DFT results

Na2FePdF7 (space group Imma) | r2SCAN+U | formation energy: -2.44 eV/atom
orthorhombic CsBiMn4Te3 (space group Amm2) | r2SCAN+rVV10 | density: 5.03 g/cm³ | energy above competing phases: 36 meV/atom | cohesive energy: 3.32 eV/atom
cubic ScIrSb (space group F-43m) | r²SCAN | formation energy: -0.97 eV/atom
Ag2CrSi (space group P4/nmm) | r²SCAN (remark: the magnetic order is undecided) | largest atomic moment: 2.22 μB | magnetisation: 0.04 T | size of the spin polarisation at Fermi level: 0.00 % | lead of parallel spins over the best other order: 0.0 meV per magnetic atom
hexagonal La2ScN3 (space group P63/mmc) | r²SCAN | volume: 19.2 Å³/atom
LuScCr4Si4 (space group P21/m) | r²SCAN | calculated band gap: 0.00 eV
orthorhombic LiCa2Mn2P3 (space group Cmcm) | HSE06 | calculated least direct gap: 1.53 eV | density: 3.01 g/cm³ | energy above competing phases: 83 meV/atom
orthorhombic Ni4Si3 (space group Cmcm) | r²SCAN | volume: 11.9 Å³/atom
hexagonal NbV2As3 (space group P-6m2) | r²SCAN | bulk modulus: 120 GPa
monoclinic Ta2MoO7 (space group P21/c) | r2SCAN+U+rVV10 (remark: the magnetic order is undecided) | magnetic moment: 0.20 μB/atom
orthorhombic ZrSi3 (space group Cmcm), without spin polarization | r²SCAN | formation energy: -0.29 eV/atom
tetragonal Sc2Ag3Ge3 (space group P4/mmm) | r²SCAN | magnetic moment: 0.00 μB/atom